First-principles data

Within r²SCAN, a Zn atom (bonded to 3 O; to 4 O without the defect; 3.85 Å from the defect) at an O vacancy (charge 0; the missing O was bonded to 1 In and 3 Zn; nearest metals Zn at 1.6 Å, In at 1.6 Å, Zn at 2.3 Å, Zn at 3.0 Å and Zn at 3.1 Å) in low-density a-InGaZnO4 model with ρ = 4.75 g·cm⁻³ (remark: such values missed their lab check; a learned potential made the glass; includes a lasting rearrangement of the glass) is found to have a C_Q (e²qQ/h) of ⁶⁷Zn of 61.5 MHz and a quadrupolar asymmetry parameter ηQ of 0.15.